DFT results

| formula | symmetry | functional | calculated energy gap [eV] |
|---|---|---|---|
| Cu2AsPO7 | Cm, monoclinic | r²SCAN+U | 2.45 |